Computed values

Calculations on a neutral Sc antisite on the Hf site (8-fold site) in ScHf2NbO8 [I-4] (24-atom cell, from the pure elements) with PBEsol yield a formation enthalpy of 2.65 eV.